r²SCAN gives Pd6Sn2As (space group P-62m) a shear modulus of 33.5 GPa and an E-modulus of 93 GPa.